Within r2SCAN+rVV10, a ferroelectric o-phase (Pca21) Hf0.5Zr0.5O2 (001) layer between two grounded C-terminated TaC (111) contacts (8 cation planes thick, ordered alloy, rock-salt TaC strained to fit the film, single domain, polarization counted from cubic fluorite) (remark: not checked against measurements; an electrode reconstructed; an interface reacted) is found to have an Ez in the film (+z along the out-of-plane polarization) of 1.0 MV/cm. a shorted MFM stack of RuAl(110)/o-Hf0.5Zr0.5O2(001) (Pca21)/RuAl(110) (single-domain ordered-alloy film of 6 cation layers, abrupt interfaces, CsCl-type RuAl coherently strained to the film, cubic fluorite as the polarization reference) was studied in RPBE on r2SCAN+rVV10 geometries (remark: not checked against measurements; the film is so thin that its interfaces distort its middle), where its Ez in the film (+z along the out-of-plane polarization) equals -0.6 MV/cm. Within LDA on r2SCAN+rVV10 geometries, a polar tetragonal (P4mm) BaTiO3(001) slab between the (001) faces of two short-circuited platinum electrodes (17 cation planes with BaO outermost, ε_biaxial = -1%, Pt in the fcc structure strained to the film's in-plane cell, sharp-interface monodomain model) (remark: not checked against measurements) is found to have an Ez in the film (+z along the out-of-plane polarization) of 1.1 MV/cm. Within TASK on r2SCAN+rVV10 geometries, a capacitor at V = 0 (film: wurtzite Al0.67Sc0.33N (0001), both electrodes: TiC (111) with C termination) (film thickness 8 cation layers, ordered zigzag chains of the minor cation, B1-TiC constrained to the film's in-plane lattice, one domain) (remark: not checked against measurements; the electrode is strained by up to 7.1%; an electrode reconstructed; an interface reacted; a band edge is near the Fermi level in r2SCAN+rVV10, so carriers may spill into the film) is found to have an Ez in the film (+z along the out-of-plane polarization) of -9.7 MV/cm. Within r2SCAN+rVV10, a capacitor at V = 0 (film: wurtzite GaN (0001), both electrodes: TiC (111) with C termination) (single-domain film of 8 cation layers, rocksalt TiC strained to the film lattice) (remark: not checked against measurements; an interface reacted; a band edge is near the Fermi level in r2SCAN+rVV10, so carriers may spill into the film) is found to have an Ez in the film (+z along the out-of-plane polarization) of 9.2 MV/cm. Within RPBE on r2SCAN+rVV10 geometries, a short-circuited metal-ferroelectric-metal capacitor of P4mm PbTiO3(001) with SrO-terminated SrRuO3(001) as the metal (ferroelectric thickness 17 cation layers, TiO2 terminal planes, -1% strain along both in-plane axes, cubic perovskite SrRuO3 contacts strained to match the film, ideally abrupt interfaces, one domain) (remark: not checked against measurements; sensitive to spin; carriers spilled into the film in r2SCAN+rVV10, so barriers and fields reflect a pinned band edge, not the interface) is found to have an Ez in the film (+z along the out-of-plane polarization) of -4.7 MV/cm. Within RPBE on r2SCAN+rVV10 geometries, (111)-oriented polar orthorhombic Hf0.5Zr0.5O2 (space group Pca2_1) between short-circuited (0001)-oriented ruthenium electrodes (6 cation planes thick, ordered alloy, hcp Ru strained to fit the film, abrupt single-domain model, polarization counted from cubic fluorite, with 1/2 O removed for each outermost cation at its top interface, polarized away from the top interface) (remark: not checked against measurements) is found to have an Ez in the film (+z along the out-of-plane polarization) of 2.4 MV/cm. the short-circuited Ir/o-ZrO2/Ir heterostructure (polar Pca2_1 phase, all layers (111)-oriented) (6 cation layers, mismatch taken up by straining the fcc Ir, abrupt interfaces, no domain walls, P = 0 taken at cubic fluorite) was studied in r2SCAN+rVV10 (remark: not checked against measurements), where its Ez in the film (+z along the out-of-plane polarization) equals 1.3 MV/cm.